First-principles data

GW (G0W0@r²SCAN) run on orthorhombic Li9BiSb2 (No. 71), (001) surface, slab thickness = 13.9 Å finished: calculated E_gap = 1.73 eV
PBEsol run on cubic VMo3 (No. 225), (110) surface, slab thickness = 6.5 Å (remark: doubtful) finished: DOS near EF (about ±0.2 eV) = 1.193 states/eV per atom
r²SCAN run on Hf2Zr2VN5 (R-3m), O substituting for N (next to 3 Hf and 3 Zr), 1 in 20 (remark: doubtful) finished: volumetric strain based on volume per atom = 1.727 %
PBEsol+D3(BJ) run on SrBiO3 (R3) (remark: doubtful) finished: orientationally averaged effective hole mass (harmonic average) = 5.127 m0
r²SCAN run on Ag8Al (I4/mmm) finished: formation enthalpy = -0.02 eV atom⁻¹
MS1 run on hexagonal Y3PtAl3Ge2 (No. 189) finished: DOS near EF (about ±0.4 eV) = 0.386 states/eV per atom
HSE06 run on La2Ni4P3 (I-4m2) finished: calculated E_gap = 0.00 eV
N12 run on D019 Fe3Ga, point defect Pt_Fe, dopant: Pt, 16.7% finished: DOS near EF (about ±0.4 eV) = 0.749 states/eV per atom, spin polarization near the Fermi level = -40.45 %, net spin magnetic moment per cell = 11.46 Bohr magnetons, largest local spin magnetic moment μ_spin = 2.355 Bohr magnetons
r²SCAN run on tetragonal ZrMnPt2 (No. 139) finished: DOS near EF (about ±0.4 eV) = 0.554 states/eV per atom, spin polarization near the Fermi level = -36.63 %, largest local spin magnetic moment μ_spin = 4.100 Bohr magnetons
BLYP run on tetragonal Na2H4AlO4Cl (No. 129), point defect N_O, sublattice concentration 1/16 finished: calculated max. energy gap near EF = 2.864 eV, calculated electronic gap between occupied and empty levels = 1.317 eV
PBEsol run on Hf3RhCu2, thin (110)-oriented layer, slab thickness ca. 9 Å, Miller indices {110} referred to the underlying cubic lattice finished: unit cell dimension a = 4.613 Å, cell parameter along the b axis = 9.324 Å, average distance from each atom to its closest neighbor = 2.668 Å, thickness d from the bottommost to the topmost atom = 7.054 Å
PET-OMAD-S (machine-learned potential) run on delta-chromium, point defect Ta_Cr (14-fold site), sublattice concentration 1/32 finished: substitutional energy = 0.65 eV
r²SCAN+rVV10 run on cubic HfFe5 (No. 216), point defect V_Hf×, simulation box of 24 atoms finished: DOS near EF (about ±0.4 eV) = 0.629 states/eV per atom, spin polarization near the Fermi level = -46.40 %, net spin magnetic moment per cell = 49.14 Bohr magnetons, largest local spin magnetic moment μ_spin = 3.075 Bohr magnetons
HISS run on tetragonal BaGeP2 (No. 122), (110) surface, slab thickness = 5.1 Å (remark: doubtful: it includes the strain energy of another functional's geometry) finished: specific surface energy = 0.48 J/m²
PET-MAD-S 1.6 (machine-learned potential) run on monoclinic MgYAg6 (No. 12) finished: formation enthalpy = -0.18 eV atom⁻¹
PET-OMAD-S (machine-learned potential) run on Ag2Cu3Al2 (R3m), neutral Ag vacancy (next to 9 Ag and 3 Cu), 28-atom cell, from the pure elements finished: defect formation enthalpy ΔHf = 0.94 eV
MACE-MPA-0 (machine-learned potential) run on tetragonal ScCuOS (No. 129), (100) surface, slab thickness = 3.6 Å finished: specific surface energy = 0.57 J/m²
PBEsol run on tetragonal TaNbCo5Ni (No. 123), point defect V_Co× (next to 8 Co and 4 Nb), supercell size: 32 atoms, reference: pure elements finished: defect formation enthalpy ΔHf = 2.33 eV
PET-OMat-S (machine-learned potential) run on orthorhombic Ru2PtAl3 (No. 65) finished: polycrystalline shear modulus in the Voigt-Reuss-Hill approximation = 106.0 GPa, polycrystalline Young's modulus (Hill) = 269.1 GPa, Hill-averaged Poisson ratio = 0.270, longitudinal sound velocity vl (polycrystalline) = 5.911 km/s, S-wave velocity of the polycrystalline material = 3.321 km/s, ΘD (elastic) = 459.0 K
DD-RSH-CAM run on theta-alumina finished: calculated max. energy gap near EF = 8.851 eV, calculated electronic gap between occupied and empty levels = 8.851 eV; vs experiment: band gap 7.4 eV (θ)
optB88-vdW run on hexagonal MgCu2In (No. 194), point defect Ag_Cu, sublattice concentration 1/12 finished: DOS near EF (about ±0.4 eV) = 0.285 states/eV per atom
PET-OMAD-S (machine-learned potential) run on trigonal Hf6CN2 (No. 162), (11-20) surface, slab thickness = 11.1 Å finished: specific surface energy = 2.28 J/m²
PET-OMat-S (machine-learned potential) run on tetragonal Cs5HBr4 (No. 139) finished: c44 = 3.40 GPa, Hill-averaged Poisson ratio = 0.281, longitudinal sound velocity vl (polycrystalline) = 2.231 km/s, S-wave velocity of the polycrystalline material = 1.231 km/s, ΘD (elastic) = 112.2 K
HSE06@PBE run on Zn2CdO3 (Cmc21), (100) surface, 10.1 Å film finished: calculated smallest direct gap = 2.358 eV
HSE06 run on trigonal Au4AgCu2Sn5 (No. 156), point defect V_Sn× (site 2 of 5), supercell size: 36 atoms, reference: pure elements (remark: doubtful: it includes the strain energy of another functional's geometry) finished: defect formation enthalpy ΔHf = 0.98 eV
LDA run on trigonal Mo2CoNi2Si4 (No. 164), (10-10) surface, slab thickness = 13.0 Å (remark: doubtful: it includes the strain energy of another functional's geometry) finished: specific surface energy = 2.12 J/m²
r²SCAN-L run on tetragonal CaPdPtAu4 (No. 119) finished: V/N = 19.0 A^3/atom
PBEsol run on hexagonal ScTiNi (No. 189), point defect Mg_Sc, sublattice concentration 1/9 finished: substitutional energy = 0.58 eV
HSE06 run on tetragonal ScAlGe (No. 129), point defect Sc_i×, simulation box of 24 atoms finished: DOS near EF (about ±0.4 eV) = 0.408 states/eV per atom
WC run on rock salt cupric oxide finished: DOS near EF (about ±0.4 eV) = 0.729 states/eV per atom
LDA run on Ag2Cu3In (Cm), (010) surface, 6.1 Å film finished: DOS near EF (about ±0.2 eV) = 0.330 states/eV per atom
WC run on tetragonal Sr2LaMn2O7 (No. 107), point defect V_O× (site 4 of 5), supercell size: 48 atoms, reference: pure elements (remark: doubtful: it includes the strain energy of another functional's geometry) finished: defect formation enthalpy ΔHf = 3.74 eV